Calculated properties

r2SCAN predicts that carbon substituting for oxygen (C(O)) in baddeleyite (zirconium(IV) oxide) (on O bonded to 3 Zr at 2.09 Å on average, magnetization 0 μB per cell at charge +4 and 1 μB per cell at charge +3) (remark: it has rearranged away from the named sites) has a mass-weighted displacement ΔQ between charge states +4 and +3 of 2.15 amu^½ Å and a maximum displacement of any atom between the q = +4 and q = +3 geometries of 0.18 angstrom.
LAK on r2SCAN geometries predicts that R3m-structured InGaZnO4 with 7.7×10²⁰ S atoms per cubic centimeter in place of 1.56% of its O atoms (Ga and Zn on distinct layers, neutral supercell dopants, site coordinated by 1 Ga + 3 Zn, host r2SCAN lattice constants, 3m site symmetry, SOC neglected) (remark: not checked against measurements; another form is close in energy, and other methods may prefer it) has a relative conduction band velocity at EF assuming one electron per dopant (doped over undoped, with the dopant-array band-folding correction) of 1.01, a spectral weight retained by the unfolded CB at the energy that one electron per dopant would fill it to of 98 %, a projection of the conduction band onto S atoms at the Fermi energy for one electron per dopant atom of 1.0 % and a projection of the pristine host conduction band onto the atom the dopant replaces, at the Fermi energy assuming one electron per dopant of 0.7 %.
LAK on r2SCAN geometries predicts that a Zn atom (bonded to 4 O at 1.88 to 1.99 Å) in amorphous In-Ga-Zn-O (In:Ga:Zn = 1:1:4) (melt-quench model no. 6, without defects) (remark: such values missed their lab check; a learned potential made the glass) has a ⁶⁷Zn quadrupole coupling constant (C_Q) of -16.8 MHz.
rev-vdW-DF2 predicts that the W_4 cluster supported on bare rutile TiO2(110) (unreacted adsorbed state) (remark: the same calculation in r2SCAN+rVV10 missed its lab check; depends on the slab's thickness) has an E(heaped or upright) − E(flat-lying) of 0.01 eV.
r2SCAN gives palladium (Fm-3m, cubic) (under [111] uniaxial tensile stress) (remark: a lower, probably false magnetic state was set aside; past the first instability in r2SCAN) a volumetric strain at a tensile strain of 10% of 4.6 %, a volumetric strain at a tensile strain of 12.5% of 6.3 %, a volumetric strain at a tensile strain of 15% of 7.9 %, a volumetric strain at a tensile strain of 17.5% of 9.7 %, a volumetric strain at a tensile strain of 18.8% of 10.6 % and a volumetric strain at a tensile strain of 20% of 11.5 %.
r2SCAN+rVV10//rev-vdW-DF2 gives the reaction Sc(N(CH3)2)3* → Sc(CH3NCH2)(N(CH3)2)2* + H* on Al/Sc-terminated Al3Sc(111) precovered with 10.3 H per nm² (A = 2.03 nm²) (remark: the same calculation in rev-vdW-DF2 missed its lab check on clean surfaces' barriers) a transition-state level on the energy profile, with the gas-phase reactant as zero of -1.04 eV and a difference in gas-referenced transition-state energy between the covered and clean surfaces (covered − clean) of 1.11 eV.
HSE06 gives Cu on Hf's site in HfSiO4 (I41/amd) (charge -2, spin 1/2, about C2v symmetry, nucleus: O with 1 Si at 1.62 Å, 1 Cu at 2.06 Å and 1 Hf at 2.19 Å, 2.06 Å from the atom with the most spin, mean of 2 alike) a p-orbital spin population in the atom's PAW sphere of 0.030 electrons.
r2SCAN gives a Zn atom (neighbours O at 1.84, 1.85 and 1.99 Å; nearest metal Ga at 2.96 Å; 2.58 Å from the defect) at an O vacancy (charge +2; the missing O was bonded to 2 Ga and 1 Zn; nearest metals Zn at 2.6 Å, Ga at 2.9 Å, Ga at 3.0 Å, Zn at 3.1 Å and Zn at 3.2 Å) in amorphous In-Ga-Zn oxide (In:Ga:Zn = 1:1:2) (remark: such values missed their lab check; a learned potential made the glass; includes a lasting rearrangement of the glass) a ⁶⁷Zn quadrupole coupling constant (C_Q) of 50.6 MHz and an EFG tensor asymmetry of 0.64.
PBEsol on r2SCAN geometries gives osmium substituting for iridium (Os(Ir)) in iridium monosilicide (Pnma, orthorhombic) (chemical potentials bounded by the elemental phases or spontaneous vacancy formation, competing compounds not considered) (remark: not checked against measurements) a dissolution energy of Os from bulk Os (Ir-rich) of 0.89 eV and a dissolution energy of Os from bulk Os (Si-rich) of -0.57 eV.
HSE06 predicts that Al on Si's site next to Te on Si's site in diamond cubic Si (Fd-3m) (net spin 0 μB at charge +1 and 1 μB at charge 0) (remark: depends on the cell's size; such values missed their lab check) has an E_rel (q = +1, from the q = 0 geometry) of 0.03 eV, a Huang–Rhys factor on the q = +1 potential energy surface, starting from the q = 0 structure of 1.6, an energy of the effective phonon mode at charge +1, 1D configuration coordinate for the +1/0 transition of 19 meV, an E_rel (q = 0, from the q = +1 geometry) of 0.02 eV, a Huang–Rhys factor on the q = 0 potential energy surface, starting from the q = +1 structure of 1.4 and an energy of the effective phonon mode at charge 0, 1D configuration coordinate for the +1/0 transition of 17 meV.
r2SCAN+rVV10 gives a surface Cu atom (bonded to 9 Cu, and to O of the adsorbate; level with the adsorbate-free surface's top heavy atom; one of 5 alike) beside reacted HNO3 (split into NO2 (on Cu) and OH (on Cu)) on bare Cu(111) (coverage 1.14 per nm²) (remark: other products may be lower) a length of the shortest copper–copper bond of 2.47 angstrom, a longest Cu–Cu bond length of 2.64 angstrom and a distance from surface Cu to the bonded O atom of the adsorbate of 2.00 angstrom.
RPBE on r2SCAN geometries gives Au on Ta's site in amorphous TaB2 (mean over sites) (remark: not checked against measurements; a learned potential made the glass) a ΔE_sub, reference: bulk Au, bulk Ta of 3.24 eV.
ωB97M-V/SMD//B3LYP-D4 gives the second transition state in the aqueous oxidation of the Si-Si bond of SiF3-SiH2CH3 (a cluster model of carbon-doped silicon) by H2O2 (3 further explicit waters, etchant at 1 mol/L, multistep oxidation; at this point: Si-O forms, Si-Si breaks, O-O breaks and H transfer) a Wiberg bond index of the Si–Si bond to the leaving group of 0.70, a central Si atomic charge (IAO) of 1.71 e and a leaving Si atom charge (IAO) of 0.54 e.
r2SCAN with semicore states predicts that an In atom (bonded to 5 O at 2.06 to 2.22 Å) in amorphous In-Ga-Zn-O (In:Ga:Zn = 3:1:1) (melt-quench model no. 7, without defects) (remark: such values missed their lab check, which had only other elements; a learned potential made the glass) has a QCC C_Q for In-115 of 322 MHz.
PBE0-D3(BJ)//ωB97X-D3(BJ) predicts that the gas-phase abstraction NbH3Cp2 + Cl → NbH2Cp2 + HCl (remark: the same calculation in ωB97M-V missed its lab check on transition metals' reaction enthalpies) has a ΔH_rxn at 298 K of -176.1 kJ mol⁻¹.
PBEsol on HSE06 geometries gives Cd on C's site in C (Fd-3m) (charge +1, spin 3/2, about Td symmetry) a N↑ − N↓ summed over all C atoms of 2.69 electrons and a N↑ − N↓ summed over all Cd atoms of 0.31 electrons.
HSE06 predicts that rhenium substituting for gallium (Re(Ga)) in beta-gallium sesquioxide (C2/m, monoclinic) (charge +3, spin 1/2, on the Ga site with 6 O at a mean 2.00 Å, about Cs symmetry, nucleus: Ga with 4 O at 1.81 to 1.94 Å, 3.53 Å from the atom with the most spin, mean of 2 alike) (remark: the isotropic part lacks core polarization) has a ⁶⁹Ga isotropic hyperfine coupling of 9.34 MHz and a b(⁶⁹Ga) (axial hf term, A∥ = a + 2b) of 0.98 MHz.
r2SCAN gives the scandium–copper complex (Sc(Hf)–Cu(i)) in monoclinic hafnium(IV) oxide (spin state with total moment 1 μB for defect charge +1 and 0 μB for defect charge 0) (remark: such energies were too low in their lab check) an Eem for electron capture at q = +1 (vertical, if radiative) of 1.25 eV and a vertical optical ionization energy, electron to the conduction band, initial charge state 0 of 4.02 eV.
DD-PBE0 on HSE06 geometries gives P on In's site next to P on In's site in zinc-blende InP (F-43m) (charge -1, spin 1/2, about C1 symmetry, nucleus: P with 2 P at 2.23 to 2.24 Å, part of the defect and with the most spin) (remark: this charge is never the stable one) a spin-up minus spin-down electron count in the atom's Voronoi cell of 0.368 electrons.
rev-vdW-DF2 gives the reaction MoCp2Cl2* → MoCpCl2* + (Cp)* on Mo(110) precovered with 3.4 C2H5 per nm² (A = 1.75 nm²) (remark: this method missed its lab check on clean surfaces' barriers; an adsorbed state may be short-lived; it may split as it lands; only an estimate, as no saddle converged) a transition-state energy relative to the adsorbed reactant of 0.86 eV.
HSE06 ΔSCF on r2SCAN+rVV10 geometries predicts that an O atom (in C2H6AlO; bonded to H and Al, and to La of the surface; accepting 2 H bonds from O) of the adsorbed product of the step O-AlEt2* + H2O → O-AlEt(OH)* + C2H6 (earlier: AlEt3 monomer binds at O-H and loses Et as C2H6) on hydroxylated (0001) slab of hexagonal La2O3 (OH coverage: 10.0 nm⁻²) (at a coverage of 0.83/nm²) (remark: not checked against measurements; one of several forms of this termination; the surface is metastable, as it has a lower form; the product may have lower forms; a little less sure, as it converged slowly) has an oxygen 1s core-electron binding energy shift (ΔCEBE) from O bonded to 2 H in gaseous H2O of -4.01 eV.
LAK + Landauer transport predicts that the Sn-decorated Σ5(001) twist GB in fcc-Rh (replacing Rh, 1.38 solute atoms per nm²) (remark: the same calculation in r2SCAN missed its lab check on pure metals' clean boundaries; may not be converged) has an additional specific resistance due to the solute of 0.077 fΩ m², a resistance-area product of 0.452 fΩ m², an average probability of electron reflection of 52.0 % and an area-normalized Landauer conductance of 1.151 ×10¹⁵ S/m².
CCSD(T)//ωB97X-D3(BJ) predicts that the gas-phase ion-pair formation e⁻ + BMe2(StBu) → BMe(StBu)⁺ + CH3⁻ + e⁻ (remark: not checked against measurements) has a minimum energy thermochemically required for the reaction at 0 K of 10.15 eV.
r2SCAN on PBEsol geometries predicts that randomly placed Ag atoms on Ru sites in elemental ruthenium (P63/mmc, hexagonal) (c = 3.1/100 per lattice site) has an approx. Ru share of PDOS(EF) of 99 % and an approx. Ag share of PDOS(EF) of 1 %.